Relaxed structures from a DFT study of interstitial In near the interface of amorphous HfO2 on amorphous In3GaZn2O8

They can include metastable forms and reference structures, such as a clean host or a free molecule. Learned potentials proposed many of the starting structures, and made any amorphous part.

A periodic cell (Ga20Hf80In61O320Zn40, charge +1), relaxed in HSE06:
521
Lattice="11 11 0 -11 11 0 0 0 26.6804" pbc="T T T"
In 1.711 20.241 0.244
O 4.349 5.791 0.322
In 1.705 9.241 0.279
O 4.331 16.787 0.327
O -5.961 11.032 0.514
O 5.024 11.053 0.537
Ga 0.817 4.088 0.731
O -7.535 8.288 0.706
O 3.473 8.296 0.716
Ga 0.823 15.072 0.781
In -1.365 1.835 0.942
O -0.511 5.398 0.919
O -0.502 16.395 0.922
In -1.365 12.819 0.977
O 0.4 7.786 1.127
Zn -5.939 12.888 1.084
Zn 5.02 12.908 1.113
O 0.412 18.78 1.109
O -3.979 5.332 1.413
Zn -4.107 7.415 1.424
Zn 6.892 7.399 1.404
O -3.978 16.319 1.431
O -3.577 9.667 1.467
O 7.401 9.682 1.456
O -2.15 7.365 1.57
O -2.153 18.365 1.557
In -1.404 9.406 1.804
In -1.429 20.416 1.776
O 0.653 21.235 1.845
O 0.584 2.598 1.891
O 1.929 5.09 1.929
In -6.173 9.52 1.934
O 0.677 10.217 1.91
In 1.888 11.94 1.915
In -9.113 11.955 1.867
O 0.586 13.583 1.943
In 4.835 9.535 1.951
O 1.929 16.069 1.984
In 3.638 6.543 2.089
In 3.638 17.533 2.103
Zn 7.184 11.448 2.244
In -2.125 5.285 2.348
Zn -3.807 11.418 2.269
In -2.111 16.275 2.347
Ga 0.714 6.461 2.407
O -7.46 13.164 2.388
O 3.525 13.164 2.442
Zn -5.09 15.139 2.422
Zn 5.906 15.149 2.387
Ga 0.72 17.462 2.406
O -1.79 11.416 2.507
O 9.199 11.428 2.471
O -4.579 13.293 2.504
O 6.422 13.305 2.493
O 5.365 7.641 2.741
O -1.857 3.22 2.755
O -5.645 7.635 2.751
O -1.841 14.216 2.792
O -7.925 10.428 2.865
O 3.082 10.406 2.924
Zn 2.992 3.825 3.212
O 2.097 7.361 3.28
Zn 2.996 14.828 3.302
O 2.097 18.388 3.254
O 4.575 5.048 3.423
O 4.589 16.034 3.424
O -5.268 10.71 3.517
O 5.731 10.737 3.527
In 1.468 20.283 3.614
O -0.531 5.983 3.66
In 1.5 9.255 3.71
O -0.514 16.973 3.662
Zn -6.824 11.855 3.796
Zn 4.158 11.854 3.846
O -0.767 9.103 3.902
O -0.798 20.106 3.86
In -0.051 3.346 3.981
Zn -3.256 13.42 3.952
Zn 7.722 13.466 3.957
In -0.037 14.353 4.038
O -3.136 5.625 4.237
O -3.094 16.635 4.235
O 0.585 1.28 4.285
O 0.572 12.291 4.387
In 9.869 11.117 4.512
In -5.268 6.561 4.639
In 5.738 6.606 4.619
In -1.117 11.1 4.568
O 1.793 4.006 4.676
In -1.795 7.389 4.678
In -1.796 18.392 4.66
O -3.756 8.082 4.84
O 1.804 15.008 4.778
O 7.251 8.119 4.863
O -3.057 11.653 4.939
O 7.947 11.705 4.935
In -4.435 9.906 5.281
In 6.576 9.956 5.284
O -7.577 12.339 5.453
O 3.358 12.335 5.482
O -1.25 3.67 5.627
O -9.219 9.386 5.649
O 3.76 17.87 5.607
O 3.796 6.931 5.656
O -3.964 14.066 5.665
O 7.001 14.128 5.669
O -1.249 14.642 5.692
O 1.789 9.31 5.772
Ga -2.941 15.644 5.844
Ga -2.947 4.668 5.851
In 2.542 5.282 6.109
O -6.344 9.697 6.245
In -9.538 12.073 6.185
O 4.682 9.743 6.301
In 1.426 12.097 6.314
In 2.521 16.264 6.26
O -4.698 16.523 6.268
O -4.715 5.553 6.368
Ga -7.738 8.461 6.363
Ga 3.313 8.481 6.513
O 10.574 10.984 6.516
O -1.079 18.851 6.546
O -1.133 7.918 6.562
O -0.459 11.016 6.617
Zn -5.543 14.559 6.734
Ga -6.805 11.398 6.835
Ga 4.192 11.448 6.86
In -3.461 12.356 6.929
In 7.54 12.454 6.925
Zn 5.461 14.656 6.878
Zn 0.305 20.14 6.946
Zn 0.259 9.177 7.015
O -3.647 10.289 7.179
O 7.34 10.387 7.18
O 3.763 4.176 7.299
O -2.212 5.313 7.444
O 0.999 5.476 7.435
O 5.488 12.613 7.387
O -5.495 12.492 7.461
O 3.788 15.293 7.524
O -2.229 16.281 7.484
In -0.48 3.958 7.641
O 0.946 16.407 7.567
In -0.533 14.902 7.728
O -8.34 11.266 7.83
O 0.749 2.203 7.851
O 2.7 11.34 7.908
Ga -1.87 7.039 7.955
O 0.705 13.181 8.027
Ga -1.806 17.995 7.953
O 2.603 19.081 8.03
O -2.01 2.312 8.057
Zn -4.603 17.063 8.073
Zn -4.663 6.107 8.183
O -2.094 13.236 8.156
O 2.852 8.105 8.267
In 10.209 11.585 8.529
O -4.714 15.098 8.588
In -0.797 11.533 8.702
O -3.439 18.549 8.709
O -3.458 7.554 8.787
O 6.29 15.134 8.822
Zn 1.476 6.653 8.921
O 0.52 9.748 8.916
O 0.342 20.714 8.864
In 6.907 9.65 9.026
Zn 1.494 17.674 8.994
In -3.973 9.655 9.106
Zn -8.93 12.887 9.221
In 4.292 4.385 9.308
O -0.581 6.974 9.273
In -8.482 9.741 9.375
Zn 5.327 12.327 9.388
Zn 2.089 12.977 9.388
O -0.56 18.017 9.364
In 2.641 9.84 9.49
Zn -5.752 12.089 9.491
O 4.903 10.396 9.584
In 4.3 15.496 9.568
O 5.263 6.396 9.709
O -6.291 10.111 9.686
O 8.885 10.076 9.681
O 7.183 12.289 9.727
In -3.18 14.252 9.724
In -3.041 3.356 9.758
O -1.015 4.185 9.778
O -5.742 6.517 9.836
O -1.893 9.923 9.775
O -3.865 11.744 9.801
O -7.117 13.415 9.777
O 3.939 13.482 9.923
O -1.168 15.176 9.899
O 2.716 5.495 10.139
Ga -0.742 19.851 10.181
Ga -0.428 8.711 10.272
O 2.69 16.639 10.287
O -0.727 1.161 10.507
O -8.861 11.361 10.633
O 1.43 7.778 10.676
O 2.232 11.464 10.738
O -0.916 12.277 10.673
O 1.805 19.079 10.657
Ga -1.21 5.838 10.76
Ga -1.255 16.898 10.832
In 6.933 7.058 10.893
In 3.734 7.161 10.919
In -3.984 7.084 11.048
O 1.544 2.915 11.087
In -7.224 7.328 11.075
O 6.567 9.074 11.084
O -3.027 5.252 11.163
O -4.335 9.146 11.209
In 8.36 11.566 11.249
O 1.591 13.978 11.18
O -1.79 7.582 11.33
O -1.927 18.699 11.272
In -2.619 11.249 11.427
O -3.003 16.361 11.388
In -0.473 2.967 11.609
O 3.513 9.105 11.552
Ga -5.908 10.111 11.636
Ga 5.105 10.101 11.574
In -0.416 14.072 11.656
O -2.567 2.675 11.798
Zn -10.406 11.301 11.755
Zn 0.669 11.365 11.84
In -7.764 12.803 11.815
O -5.863 11.988 11.866
In 3.525 12.909 11.948
O -0.17 20.53 11.927
In 2.016 4.71 11.985
O 0.007 9.546 12.022
In -4.724 13.911 11.979
O -0.135 5.132 12.148
In 2.053 15.78 12.12
O -7.381 9.113 12.229
O 5.401 11.851 12.242
O -6.902 14.885 12.19
O 4.034 15.043 12.171
O -0.118 16.236 12.162
O -5.664 6.781 12.541
O 5.363 6.777 12.456
In 1.542 8.241 12.717
In 1.451 19.393 12.779
Zn -2.972 4.233 12.916
O 8.061 10.571 13.022
O -3.406 12.665 12.982
O -0.162 1.451 13.148
O 2.79 6.388 13.077
O -0.169 12.563 13.142
In -1.866 19.727 13.077
In -1.649 8.504 13.18
Ga 4.659 5.261 13.301
O -2.438 10.367 13.282
Ga 4.984 16.122 13.28
Zn -3.078 16.354 13.332
O 2.328 17.512 13.377
O -8.391 11.896 13.57
O 2.61 11.981 13.579
O 5.237 9.812 13.674
O -5.457 10.057 13.666
O -4.689 15.299 13.668
O -0.053 7.34 13.828
O 6.381 15.099 13.815
O 1.301 3.839 13.883
Zn 5.89 7.988 13.948
Zn -5.023 8.143 13.931
O -0.279 18.562 13.852
O -3.24 7.46 13.961
O 1.239 14.912 13.977
O -3.242 18.381 13.96
Hf 6.351 11.406 14.231
Zn -7.44 10.283 14.256
O -1.776 4.524 14.409
Hf 0.042 5.428 14.373
Zn 3.377 10.359 14.351
Hf -4.312 11.541 14.382
O -1.67 15.635 14.408
Hf 0.139 16.658 14.406
O 2.358 8.677 14.604
Zn -1.182 11.526 14.563
Hf 1.262 1.944 14.698
O -8.764 8.781 14.75
Zn 9.808 11.775 14.729
Hf 1.172 13.017 14.721
O 4.348 16.34 15.024
O 4.34 5.321 15.121
O 5.203 12.912 15.107
O -5.712 12.966 15.066
O 0.54 10.895 15.376
O -10.492 10.977 15.421
O 8.083 11.473 15.366
Hf 3.174 18.022 15.391
Hf 3.172 7.022 15.489
Zn -2.737 6.662 15.585
O -6.062 8.091 15.605
O -2.753 11.276 15.595
O -0.49 2.468 15.657
O 4.98 7.964 15.678
O -0.555 13.379 15.681
Hf -5.13 14.902 15.741
Zn -2.573 17.797 15.686
O 1.531 5.851 15.835
Hf 5.811 14.898 15.781
O 1.575 16.894 15.932
O -0.974 5.918 16.22
O -7.8 10.764 16.237
O 5.882 10.768 16.187
O -8.483 13.422 16.218
O 3.14 10.678 16.306
O -5.052 10.866 16.322
O 2.468 13.343 16.254
O -3.454 13.759 16.32
O -3.951 16.438 16.341
O -0.889 16.994 16.268
Hf -1.738 3.839 16.448
O -4.068 5.441 16.415
O 7.481 13.806 16.387
Hf -1.688 14.855 16.392
Hf -9.534 9.765 16.645
Hf 1.372 9.751 16.745
Hf -6.582 12.248 16.846
Hf 4.335 12.206 16.864
O -3.321 7.959 17.041
O 7.689 8 17.023
Hf 5.836 8.95 17.226
Hf -5.151 8.974 17.198
O 2.515 7.846 17.285
Hf 7.788 11.928 17.316
O -6.207 14.4 17.327
O 2.57 18.857 17.318
O -0.18 8.273 17.388
Hf -3.157 11.914 17.422
O 4.65 14.396 17.351
O -0.151 19.328 17.39
O 0.14 4.128 17.61
Hf 0.618 6.37 17.625
O 0.162 15.096 17.603
O 9.477 10.714 17.66
Hf 0.697 17.458 17.704
O -1.465 10.684 17.774
Hf 2.023 3.33 17.901
Hf 2.035 14.323 17.927
O -1.735 2.108 18.212
O -2.351 4.679 18.214
O -2.33 15.648 18.183
O 5.955 12.279 18.327
O -1.727 13.084 18.316
Hf -3.874 17.005 18.336
Hf -1.911 19.838 18.344
Hf -3.922 6.035 18.366
O -5.661 7.412 18.41
O 5.348 7.401 18.435
Hf -1.932 8.807 18.372
O -5.015 12.293 18.399
O -6.479 9.91 18.539
O 4.521 9.909 18.544
O 7.239 10.035 18.531
O -9.659 10.707 18.457
O 1.314 10.688 18.514
O -3.74 10.015 18.565
O 2.191 5.195 18.696
O -7.597 12.941 18.671
O 3.379 12.883 18.695
O 2.206 16.177 18.753
O 0.923 2.152 19.112
Hf -0.476 0.589 19.206
O 0.926 13.15 19.167
Hf -0.487 11.583 19.305
O -4.979 15.832 19.334
O 5.983 15.819 19.341
Hf -0.944 3.7 19.44
Hf -7.361 8.16 19.379
Hf -0.925 14.693 19.443
O -0.294 5.911 19.506
O -2.65 7.197 19.509
Hf 3.673 8.166 19.451
Hf -5.719 14.015 19.469
Hf 5.248 14.004 19.459
O -0.294 16.884 19.511
O -2.62 18.199 19.468
O 1.512 18.725 19.74
O 1.567 7.753 19.8
O -0.952 9.46 20.047
Hf 5.914 10.72 20.042
O -0.953 20.52 19.989
Hf -5.083 10.704 20.054
Hf -8.467 11.696 20.07
Hf 2.52 11.703 20.132
O 6.843 13.454 20.51
Hf 1.557 5.804 20.633
O -4.151 13.479 20.553
O -1.143 1.955 20.68
O -2.272 4.523 20.734
O 3.669 6.545 20.653
O -8.261 9.724 20.731
O -6.466 12.051 20.733
O 4.537 12.057 20.745
O -2.284 15.527 20.712
Hf 1.548 16.792 20.659
O 3.642 17.588 20.669
O 2.749 9.745 20.782
O -1.149 12.97 20.755
O -5.902 9.039 20.92
O 5.092 9.041 20.926
O 0.503 4.013 21.019
O -10.329 11.206 20.98
O 0.663 11.2 21.049
O 0.492 15.022 21.063
Hf -1.68 17.355 21.135
Hf -1.682 6.366 21.15
Hf 0.735 9.086 21.225
O -6.68 14.705 21.162
O 4.316 14.703 21.163
Hf 0.734 20.096 21.187
O -3.647 10.667 21.398
O 7.34 10.655 21.388
O -8.676 12.943 21.703
O 2.317 12.955 21.746
O 0.128 6.992 21.893
O 0.122 17.998 21.883
Hf -3.508 3.51 21.998
Hf -3.475 14.519 22.03
Hf 0.347 2.163 22.058
O -2.939 7.628 22.106
Hf 0.335 13.179 22.118
O -2.939 18.616 22.09
Hf 4.408 5.499 22.248
Hf 4.406 16.512 22.238
O -4.578 5.229 22.392
O -4.575 16.227 22.4
O 2.273 5.654 22.533
O 2.275 16.651 22.55
Hf -7.081 9.148 22.593
Hf 3.916 9.168 22.627
Hf -2.766 9.54 22.675
Hf 8.23 9.53 22.656
Hf -6.824 13.16 22.653
Hf 4.165 13.177 22.678
O -0.753 9.41 22.829
O 1.976 19.576 22.816
O -0.757 20.421 22.782
O 1.987 8.572 22.852
O -2.133 5.379 23.074
O -6.776 11.044 23.114
O 4.209 11.067 23.138
O -2.131 16.355 23.072
O -2.105 2.631 23.269
O -6.19 7.384 23.278
O 4.806 7.391 23.283
O -4.787 13.384 23.275
O 6.203 13.377 23.262
O -2.08 13.631 23.312
O 4.043 4.056 23.645
O 4.049 15.07 23.648
O 0.607 0.692 23.699
O 0.606 11.7 23.748
O 0.43 3.264 23.797
Hf -3.727 6.604 23.803
Hf 1.354 6.872 23.828
O 0.442 14.278 23.85
Hf -3.719 17.594 23.8
Hf 1.355 17.885 23.826
O 8.625 10.92 24.24
O -3.707 8.661 24.267
O 7.304 8.652 24.256
O -2.37 10.925 24.265
Hf -1.279 4.226 24.542
O -7.785 12.833 24.551
O 3.221 12.858 24.591
Hf -1.278 15.233 24.58
Hf -0.477 10.262 24.711
Hf -3.453 12.714 24.688
Hf 7.547 12.711 24.667
Hf -0.476 21.27 24.675
O -7.247 9.212 24.839
O -0.058 5.918 24.917
O 3.766 9.225 24.854
O -4.853 11.207 24.94
O 6.143 11.206 24.945
O -0.056 16.931 24.914
O -5.233 5.823 25.004
O 5.77 5.82 24.998
O 2.819 6.312 25.045
O 2.811 17.322 25.049
Hf 1.174 1.922 25.235
O 0.591 19.525 25.227
O 0.596 8.514 25.253
Hf -6.865 11.126 25.251
Hf 4.132 11.141 25.279
Hf 1.171 12.919 25.285
O -2.959 3.516 25.477
O -2.577 6.259 25.478
O -2.958 14.518 25.505
O -2.567 17.241 25.476
Hf 3.847 4.353 25.607
Hf -6.505 7.403 25.587
Hf 4.499 7.405 25.581
Hf 3.838 15.35 25.615
Hf -3.698 9.903 26.073
Hf 7.307 9.9 26.057
O -0.152 0.602 26.168
O -0.406 3.14 26.189
O -1.694 9.163 26.224
O -0.15 11.586 26.22
O -0.408 14.128 26.231
O -1.693 20.165 26.211
O 2.162 3.518 26.274
Zn -4.233 4.701 26.293
O 2.161 14.52 26.312
Zn -4.243 15.699 26.306
Hf -0.973 7.121 26.367
O -5.731 14.209 26.404
O 5.263 14.218 26.424
Hf -0.967 18.125 26.365
O 6.051 8.316 26.537
O -8.628 11.294 26.477
O 2.372 11.296 26.51
O -4.961 8.324 26.554
O -3.052 11.97 26.648
O 7.958 11.971 26.622
